1. Si vacancy with added H near the interface of nitrided SiO2 on 4H-SiC(11-20), 2.2 Å into the 4H-SiC from interface 1: r2SCAN meta-GGA (remark: one site in one model; a nearby site is lower; a lower state of another sort isn't counted; not checked against measurements) E_bind of H (isolated-atom reference, positive = stable against loss of the atom), same charge -3 with and without the atom 4.40 eV, binding energy relative to an isolated H atom with the Fermi level at the conduction band minimum of 4H-SiC (positive = bound) 4.40 eV
2. an O vacancy with added H near the interface of amorphous HfO2 on amorphous SiO2 (model 2), 1.0 Å into the amorphous HfO2 from interface 1: HISS (remark: one site in one model; a lower structure may be missing; the passivant doesn't stay bonded at the defect; its depth differs with its charge; not checked against measurements) E_bind of H (isolated-atom reference, positive = stable against loss of the atom), same charge +2 with and without the atom 1.71 eV
3. Mg on Ga's site with added H near the interface of amorphous SiO2 on amorphous InGaZnO4, 2.7 Å into the amorphous InGaZnO4 from interface 1: HSE06 hybrid DFT (remark: one site in one model; not checked against measurements) E_bind of H (isolated-atom reference, positive = stable against loss of the atom), same charge +1 with and without the atom 4.07 eV, E_bind of H (isolated-atom reference, positive = stable against loss of the atom), same charge 0 with and without the atom 5.01 eV, dissociation energy for release of a free H atom, EF = E_VBM of a-InGaZnO₄ 5.21 eV, H binding energy with EF at midgap of a-InGaZnO₄ (free-atom reference, positive = bound) 4.70 eV, binding energy Eb referenced to an isolated H atom, positive for a bound state, for the Fermi level at the conduction band minimum of amorphous InGaZnO₄ 3.39 eV